DFT results

r²SCAN predicts that Mn₄FeGa in C2/m, #12 has a shear modulus μ of 72 GPa and an E of 173 GPa.
PBEsol predicts that Y₂Mo₂C₃ in C2/m, #12 has a shear modulus μ of 107 GPa and an E of 264 GPa.
r²SCAN+rVV10 predicts that WAl6 in Cmcm has a shear modulus μ of 57 GPa and an E of 145 GPa.
PBEsol gives B1 LaSe a shear modulus μ of 34 GPa and an E of 90 GPa.
r²SCAN gives Pt2Mo-type MoNi₂ a shear modulus μ of 103 GPa and an E of 272 GPa.
r²SCAN gives CaPtGa₅ in P4/mmm, #123 a shear modulus μ of 40 GPa and an E of 101 GPa.
PBEsol gives HfGa in Pnma a shear modulus μ of 83 GPa and an E of 207 GPa.
r²SCAN+rVV10 predicts that Sc₂Hf₂N₃ in C2/m, #12 has a shear modulus μ of 134 GPa and an E of 327 GPa.